r2SCAN meta-GGA predicts that orthorhombic Al2ScN3 in Cmc21, #36 has a rigidity modulus of 88 GPa and an elastic modulus (E) of 227 GPa.
r2SCAN meta-GGA gives cubic Ga3Na4Ge3O12Br in P-43n, #218 a rigidity modulus of 20 GPa and an elastic modulus (E) of 55 GPa.
DFT (PBEsol) predicts that orthorhombic AuOs2Zr3Sb3 in Imm2, #44 has a rigidity modulus of 64 GPa and an elastic modulus (E) of 167 GPa.
r2SCAN meta-GGA gives monoclinic Al2FeSi2 in C2/m, #12 a rigidity modulus of 63 GPa.